First-principles data

WTeMo2O12 in Cm, monoclinic, -0.5% biaxial strain in the (001) plane by PET-MAD-S 1.6 (machine-learned potential) => E_strained − E_unstrained 0.827 meV atom⁻¹, mean in-plane stress σ∥ (positive = tensile) -1.932 GPa
Ba2ZrTiO6 in Amm2, +1% uniaxial strain along [100] by rigid-ion Morse (force field) (remark: doubtful) => E_strained − E_unstrained 1.045 meV atom⁻¹, σ (uniaxial, tension positive) 2.377 GPa
cubic Laves phase NbCo2, +2% biaxial strain in the (001) plane, other dimensions held by PBE (remark: doubtful) => E_strained − E_unstrained 15.29 meV atom⁻¹
PtBi4 in P4/nbm, +1.8% shear strain between [110] and [001] by PBE => E_strained − E_unstrained 0.066 meV atom⁻¹, σ_shear 0.071 GPa
HgZnS2 in P3m1, trigonal, +0.5% biaxial strain in the (10-10) plane by Stillinger-Weber (force field) => E_strained − E_unstrained 0.435 meV atom⁻¹, mean in-plane stress σ∥ (positive = tensile) 0.629 GPa
Al2PAs in P3m1, +1% biaxial strain in the (0001) plane by MACE-MPA-0 (machine-learned potential) => E_strained − E_unstrained 2.296 meV atom⁻¹, mean in-plane stress σ∥ (positive = tensile) 1.658 GPa
HgZnO2 in Cmmm, orthorhombic, +2.4% uniaxial strain along [100] by PBE => E_strained − E_unstrained 1.732 meV atom⁻¹, σ (uniaxial, tension positive) 1.560 GPa
In3AlP2As2 in Cm, monoclinic, +4.5% biaxial strain in the (100) plane by PBEsol => E_strained − E_unstrained 39.21 meV atom⁻¹, mean in-plane stress σ∥ (positive = tensile) 5.314 GPa
K4HgCS in R3m, +1% biaxial strain in the (0001) plane by PBEsol => E_strained − E_unstrained 0.164 meV atom⁻¹, mean in-plane stress σ∥ (positive = tensile) 0.414 GPa
ZrTi2O6 in C2, monoclinic, -1.5% biaxial strain in the (100) plane by CHGNet 0.3.0 (machine-learned potential) => E_strained − E_unstrained 0.617 meV atom⁻¹, mean in-plane stress σ∥ (positive = tensile) -0.312 GPa
PdPt3Si4 in Amm2, +1% uniaxial strain along [010] by MACE-MPA-0 (machine-learned potential) => E_strained − E_unstrained 0.527 meV atom⁻¹, σ (uniaxial, tension positive) 1.176 GPa
3R-MoS2, -2% biaxial strain in the (0001) plane by PET-MAD-S 1.6+D3(BJ) (machine-learned potential) => E_strained − E_unstrained 13.66 meV atom⁻¹, mean in-plane stress σ∥ (positive = tensile) -6.018 GPa